formula, system, theory, remark, result
a bilayer of H-WSTe (S-W-Te from the bottom) on H-WSTe (Te-W-S from the bottom) in AbA BcB stacking, "sites lettered from the bottom, anions in capitals", rev-vdW-DF2 with spin-orbit coupling, not checked against measurements, "valence-band maximum (VBM) at Γ vs. vacuum above the slab -3.823 eV; layer-resolved VBM weight (layer 1, numbered bottom to top) 47 %; layer-resolved VBM weight (layer 2, numbered bottom to top) 53 %; CBM energy at 0.56 of the distance from Γ to K, referenced to the top-surface vacuum level -3.484 eV; CBM weight on layer 1 from the bottom 71 %; CBM weight on layer 2 from the bottom 29 %"
ML SnSe2/ML Al2Se3 vdW heterostructure (Al2Se3 in the polar α-In2Se3 phase), "cells: 1×1 on 1×1, strained to fit: polar layer, polar-layer dipole: away from SnSe2, contact side: sixfold (CN = 6)", rev-vdW-DF2, not checked against measurements, E_VBM − E_vac (top side) -6.167 eV; energy of the conduction band bottom with the top-side vacuum level set to zero -5.440 eV
"AbC BaC-stacked HfSSe on SnS2, with HfSSe ordered Se-Hf-S from the bottom", "sites labeled bottom to top, uppercase for anions and lowercase for cations, strained to the same lattice parameter", DFT-LDA, not checked against measurements, E_VBM − E_vac (top side) -5.827 eV; energy of the conduction band bottom with the top-side vacuum level set to zero -5.433 eV
bilayer of ZrSSe (Se-Zr-S from the bottom) on ZrSSe (S-Zr-Se from the bottom) in AbC AbC stacking, "bottom-up stacking notation, uppercase anions", rev-vdW-DF2 with spin-orbit coupling, not checked against measurements, "valence-band maximum (VBM) at Γ vs. vacuum above the slab -5.850 eV; layer-resolved VBM weight (layer 1, numbered bottom to top) 50 %; layer-resolved VBM weight (layer 2, numbered bottom to top) 50 %; vacuum-aligned CBM at M (top-side vacuum reference) -5.383 eV; CBM weight on layer 1 from the bottom 50 %; CBM weight on layer 2 from the bottom 50 %"
5-layer stack of H-MoTe2 in AbA BcB AbA CaC AbA stacking, "bottom-up stacking notation, uppercase anions", HSE06 on r2SCAN+rVV10 geometries, not checked against measurements, "valence-band maximum (VBM) at Γ vs. vacuum above the slab -5.125 eV; layer-resolved VBM weight (layer 1, numbered bottom to top) 11 %; layer-resolved VBM weight (layer 2, numbered bottom to top) 46 %; layer-resolved VBM weight (layer 3, numbered bottom to top) 33 %; layer-resolved VBM weight (layer 4, numbered bottom to top) 8 %; layer-resolved VBM weight (layer 5, numbered bottom to top) 1 %"
single-layer CuGaP2Se6 with the CuInP2S6 structure, "dipole-up state, relaxation started from a polar geometry", r2SCAN+rVV10, not checked against measurements; another form is lower than the polar one, valence-band maximum (VBM) at Γ vs. vacuum above the slab -5.577 eV; conduction band edge at Γ with respect to the vacuum level above the slab -4.342 eV
"SnSSe/SnS2 van der Waals bilayer in AbC BcA stacking, upper SnSSe layer with S facing SnS2, Se facing vacuum and Sn in between", "sites labeled bottom to top, uppercase for anions and lowercase for cations, strained to the same lattice parameter", rev-vdW-DF2 with spin-orbit coupling, not checked against measurements, "valence-band maximum (VBM) at Γ vs. vacuum above the slab -5.902 eV; layer-resolved VBM weight (layer 1, numbered bottom to top) 0.00 %; layer-resolved VBM weight (layer 2, numbered bottom to top) 100 %; vacuum-aligned CBM at M (top-side vacuum reference) -5.429 eV; CBM weight on layer 1 from the bottom 40 %; CBM weight on layer 2 from the bottom 60 %"
bilayer of BiTeCl (Cl-Bi-Te from the bottom) on BiTeCl (Te-Bi-Cl from the bottom) in AbC AcB stacking, "bottom-up stacking notation, uppercase anions", r2SCAN+rVV10, not checked against measurements, "VBM relative to the vacuum level above (at 0.24 of the way from Γ to K) -6.132 eV; layer-resolved VBM weight (layer 1, numbered bottom to top) 19 %; layer-resolved VBM weight (layer 2, numbered bottom to top) 81 %; conduction band edge at Γ with respect to the vacuum level above the slab -4.098 eV; CBM weight on layer 1 from the bottom 71 %; CBM weight on layer 2 from the bottom 29 %"
bilayer of GaSe-type Ga2SSe (S-Ga-Ga-Se from the bottom) on SnS2 in AbC BccB stacking, "sites labeled bottom to top, uppercase for anions and lowercase for cations, strained to the same lattice parameter", DFT-LDA, not checked against measurements, E_VBM − E_vac (top side) -5.970 eV; energy of the conduction band bottom with the top-side vacuum level set to zero -5.166 eV
bilayer of GaSe-type GaInS2 (S-In-Ga-S from the bottom) on GaSe-type GaInS2 (S-Ga-In-S from the bottom) in AbbA BaaB stacking, "bottom-up stacking notation, uppercase anions", optB86b-vdW, not checked against measurements, E_VBM − E_vac (top side) -6.066 eV; energy of the conduction band bottom with the top-side vacuum level set to zero -4.564 eV
"WS2, 6 layers, stacking AbA BcB AbA BcB CaC BcB", "bottom-up stacking notation, uppercase anions", DFT-LDA, not checked against measurements, E_VBM − E_vac (top side) -5.253 eV; energy of the conduction band bottom with the top-side vacuum level set to zero -4.343 eV
"ZrSSe/PtSe2 van der Waals bilayer in AbC BcA stacking, upper ZrSSe layer with Se facing PtSe2, S facing vacuum and Zr in between", "sites labeled bottom to top, uppercase for anions and lowercase for cations, strained to the same lattice parameter", HSE06 on r2SCAN+rVV10 geometries, not checked against measurements, "valence-band maximum (VBM) at Γ vs. vacuum above the slab -6.087 eV; layer-resolved VBM weight (layer 1, numbered bottom to top) 98 %; layer-resolved VBM weight (layer 2, numbered bottom to top) 2 %; vacuum-aligned CBM at M (top-side vacuum reference) -4.999 eV; CBM weight on layer 1 from the bottom 0.00 %; CBM weight on layer 2 from the bottom 100 %"
monolayer SnS2 supported by a polar CuGaP2Se6 monolayer, "polar layer strained into a √3×√3 on 1×1 coincidence cell at 30° rotation, with both its copper side and its dipole facing SnS2", HSE06 on r2SCAN+rVV10 geometries, not checked against measurements, "minus the ionization energy referenced to the upper vacuum level, at Γ of the folded supercell zone -6.147 eV; layer-resolved VBM weight (layer 1, numbered bottom to top) 99 %; layer-resolved VBM weight (layer 2, numbered bottom to top) 1 %; CBM relative to the vacuum level above, at M of the folded supercell Brillouin zone -4.921 eV; CBM weight on layer 1 from the bottom 4 %; CBM weight on layer 2 from the bottom 96 %"
"2L GeI2 (parallel, AbC AbC)", "bottom-up stacking notation, uppercase anions", r2SCAN+rVV10, not checked against measurements, "VBM relative to the vacuum level above (at 0.24 of the way from Γ to K) -5.970 eV; layer-resolved VBM weight (layer 1, numbered bottom to top) 50 %; layer-resolved VBM weight (layer 2, numbered bottom to top) 50 %; conduction band edge at Γ with respect to the vacuum level above the slab -3.653 eV; CBM weight on layer 1 from the bottom 50 %; CBM weight on layer 2 from the bottom 50 %"
"two-layer GaSe in parallel orientation (lower layer AbbA, upper layer BccB)", "P_⊥ = 1 GPa, sites bottom → top, anions uppercase", rev-vdW-DF2, not checked against measurements, E_VBM − E_vac (top side) -5.607 eV; energy of the conduction band bottom with the top-side vacuum level set to zero -4.314 eV
an antiparallel bilayer of GaSe-type AlSe on SnS2 in AbC AccA stacking, "sites lettered from the bottom, anions in capitals, strained to a common lattice", rev-vdW-DF2 with spin-orbit coupling, not checked against measurements, "VBM relative to the vacuum level above (at 0.31 of the way from Γ to K) -5.991 eV; layer-resolved VBM weight (layer 1, numbered bottom to top) 10 %; layer-resolved VBM weight (layer 2, numbered bottom to top) 90 %; vacuum-aligned CBM at M (top-side vacuum reference) -5.337 eV; CBM weight on layer 1 from the bottom 97 %; CBM weight on layer 2 from the bottom 3 %"